When Ge7C (Amm2) is calculated with PBE+SOC, the density of states within about 0.2 eV of the Fermi level is 0.129 states/eV per atom. We ran PW91 on Cs4NbPtF12 (P-3m1) and found that its density of states within about 0.4 eV of the Fermi level is 0.337 states/eV per atom.